Compound	Space group	System	Method	Remark	Result
C₄S₆	P2₁/c	-	r²SCAN+D3(BJ)	doubtful	orientationally averaged effective hole mass (harmonic average) 2.329 m_0
MnNi₇	Im-3m	-	HSE06	doubtful	frequency of the lowest Γ-point optical mode (negative values denote imaginary frequencies) 94.93 cm-1
Nb2Ru5Ir	Pmmm	-	r2SCAN	-	DOS near EF (about ±0.2 eV) 1.010 states/eV per atom
Rb3CoH6	Fm-3m	+2.4% biaxial strain in the (111) plane, other dimensions held	B1WC	-	computed minimum vertical band gap 3.780 eV; 50th-percentile optical transition energy 8.551 eV
ordered BaSn₀.₅Ge₀.₅O₃	P4/mmm	-	rigid-ion Morse (force field)	-	atomic volume 13.0 A^3/atom
GaIn4AsSb4	R3m	+0.5% uniaxial strain along [0001]	r2SCAN	-	atomic volume 32.9 A^3/atom
alpha-Ti	P6₃/mmc	+6.75% shear strain between [0001] and [11-20]	rSCAN	-	mean Fermi speed 2.920 10⁵ m/s; strain-induced change in total energy 12.63 meV per atom; stress in shear 3.355 GPa
ordered Ba₀.₅Sr₀.₂₅Ca₀.₂₅Te	P2/m	-	TPSSh	-	computed minimum vertical band gap 2.159 eV